Simulation summary

Task: estimate the revPBE+D3(BJ) result for a Ge_P center in Al3PSb2 (space group Cm) (1/5 substitution).
Answer: computed largest energy gap near the Fermi level 0.936 eV and computed gap between the highest occupied and lowest unoccupied levels 0.000 eV